We ran r²SCAN on Fe2IrPt5 (Pbam) and found that its mean Bader charge (Fe) is 1.03 e, its mean Bader charge (Ir) is -0.23 e and its mean Bader charge (Pt) is -0.37 e.
When Nb4AlC2As (P-6m2) is calculated with r²SCAN, the unscreened plasma energy of free electrons is 4.20 eV, the least unscreened plasma energy over polarisations is 2.11 eV, the lowest plasmon is 21.12 eV, the sunlight absorbed by an opaque piece is 45 %, the daylight through a 10 nm film is 22 % and the width of hyperbolic range is 0.26 eV.
When Tl4PaU3O12 (Im-3m) is calculated with r2SCAN+U shifted to the HSE06 gap, the refractive index at long wavelengths is 2.27, the electronic permittivity is 5.17, the refractive index at 589 nm is 2.34, the Abbe number is 25, the onset of direct absorption at 1 per μm is 3.84 eV and the calculated onset above band gap is 0.17 eV.
We ran r²SCAN on ScTi5N6 (C2/m) and found that its elastic constant (C11) is 533 GPa, its elastic constant (C12) is 148 GPa, its elastic constant (C13) is 161 GPa, its elastic constant (C22) is 537 GPa, its elastic constant (C23) is 159 GPa and its elastic constant (C33) is 524 GPa.
When HfPt5Zn4 (P4/mmm) is calculated with r²SCAN, the plasma frequency is 5.76 eV, the rms Fermi velocity is 6.94 ×10⁵ m/s, the resistivity times mean free path is 11.1 ×10⁻¹⁶ Ω m², the lowest plasma frequency is 5.02 eV, the highest plasma frequency is 6.10 eV and the resistivity times mean free path along best axis is 9.20 ×10⁻¹⁶ Ω m².
When Nb14IrPt (Cmmm) is calculated with r²SCAN, the interband ε2 (0.5 eV) is 130, the interband ε2 (0.75 eV) is 83, the interband ε2 (1 eV) is 59, the interband ε2 (1.25 eV) is 46, the interband ε2 (1.5 eV) is 37 and the interband ε2 (2 eV) is 27.
When MnNiPdAl (I-4m2) is calculated with r²SCAN, the absorption of a small sphere in water (400 to 700 nm) is 22 μm²/μm³ and the absorption of a small sphere in water (700 to 1350 nm) is 6.9 μm²/μm³.
When Ca2Ir4AlSi3 (P-4m2) is calculated with r²SCAN, the states at the Fermi level is 0.36 per eV per atom.
When Rb2K2ZnP2 (R-3m) is calculated with r2SCAN+rVV10, the volume is 35.6 Å³/atom.
We ran HSE06 on K3NaCr2Cl9 (P-3m1) and found that its calculated band gap is 0.51 eV.
We ran r2SCAN shifted to the HSE06 gap on MnGe13Si17P (Pm) and found that its calculated onset above band gap is 0.55 eV, its onset of direct absorption at 10 per μm is 1.99 eV, its direct absorption at 589 nm is 12 per μm and its efficiency of an ideal solar cell 0.5 μm thick by direct absorption is 5.8 %.
We ran r²SCAN on Sc3PdZn8 (R3m) and found that its states at the Fermi level is 0.50 per eV per atom.